First-principles data

compound; theory; remark; LTC at 300 K with a 20 nm boundary MFP [W/(m·K)]; LTC at 300 K with a 100 nm boundary MFP [W/(m·K)]; LTC at 300 K with a 1000 nm boundary MFP [W/(m·K)]
cubic BAs; PBEsol (partly with r2SCAN force constants) + Boltzmann transport (3- and 4-phonon and isotope scattering); only informally compared with measurements; 24.2; 108; 568